When Mo2NbSiN2 in P4mm is calculated with PET-OMat-S (machine-learned potential), the c11 is 414.3 GPa, the c12 is 235.1 GPa, the c13 is 147.9 GPa, the c33 is 241.9 GPa and the c44 is -64.33 GPa. When PbYb3C in Pm-3m is calculated with DFT-PBEsol (remark: doubtful: the cell is unstable against strain in DFT), the c11 is 36.40 GPa, the c12 is 52.88 GPa and the c44 is 27.06 GPa.